- gallium nitride (GaN), Ni interstitial, q = +2, spin state 2S = 2: PBEsol (partly with r2SCAN force constants) + T-matrix (remark: not checked against measurements; the defect's scattering is probably a little low; a charged defect's resonance can depend on the cell's size; leaves out scattering by the defect's spin or reorientation) lowest-lying phonon scattering resonance frequency, phase-shift derived, sharp or broad 2.8 THz